Within DFT-PBE, MnCoAlSi [F-43m] (+1.5% uniaxial strain along [111]) is found to have a unit-cell edge length a of 5.652 Å, a density of 6.217 g/cm3, an avg. NN distance r_NN of 2.435 Å, a shortest center-to-vertex distance in the Al coordination polyhedron of 2.439 Å, a longest Al–neighbour distance in the first coordination sphere of 2.471 Å and an average transverse strain of -0.385 %. InGa3N2As2 [Pm] (+1% uniaxial strain along [010]) was studied in DFT-PBE, where its unit-cell edge length a equals 6.160 Å, its b equals 3.745 Å, its lattice parameter c equals 6.435 Å, its density equals 5.614 g/cm3, its avg. NN distance r_NN equals 2.126 Å and its shortest center-to-vertex distance in the In coordination polyhedron equals 2.299 Å. trigonal CrSSe [P3m1, no. 156] (biaxial ε_∥ = +0.5%, (0001) plane) was studied in rev-vdW-DF2, where its unit-cell edge length a equals 3.408 Å, its lattice parameter c equals 21.90 Å, its density equals 4.917 g/cm3, its avg. NN distance r_NN equals 2.398 Å, its shortest center-to-vertex distance in the Cr coordination polyhedron equals 2.322 Å and its longest Cr–neighbour distance in the first coordination sphere equals 2.506 Å. Within DFT-r2SCAN, monoclinic Na₃LiNb₄O₁₂ [C2, no. 5] is found to have a unit-cell edge length a of 5.554 Å, a b of 9.019 Å, a lattice parameter c of 10.77 Å, a density of 3.938 g/cm3, an avg. NN distance r_NN of 1.973 Å and a lattice angle β of the conventional cell of 90.88 °. Within DFT-PBE, R8 Ge [R-3] (at 2.5 GPa) is found to have a unit-cell edge length a of 9.902 Å, a lattice parameter c of 5.868 Å, a density of 5.809 g/cm3, an avg. NN distance r_NN of 2.494 Å and a closest interatomic contact involving germanium of 2.494 Å. In experiments on Ge (α, Fd-3m) at ambient pressure, the density is 5.32 g/cm³. hexagonal Au₄InBi [P6̄m2, no. 187] (pressurized to 8 GPa) was studied in DFT-PBE, where its unit-cell edge length a equals 4.875 Å, its lattice parameter c equals 5.766 Å, its density equals 15.55 g/cm3, its avg. NN distance r_NN equals 2.815 Å and its mean first-shell distance ⟨R⟩ for the Au site equals 3.076 Å. rhombohedral InF₃ [R3̄c, no. 167] was studied in DFT-PBE, where its unit-cell edge length a equals 5.542 Å, its lattice parameter c equals 14.62 Å, its density equals 4.401 g/cm3 and its avg. NN distance r_NN equals 2.106 Å. Experimentally, InF3 (R-3c) has a = 5.419, c = 14.43 Å (VF3 type) and a density of 4.39 g/cm³ (hexagonal, 298 K). orthorhombic Na₂CrGeO₅ [P2₁2₁2, no. 18] was studied in PBE+U, where its unit-cell edge length a equals 6.496 Å, its b equals 6.818 Å and its lattice parameter c equals 5.252 Å.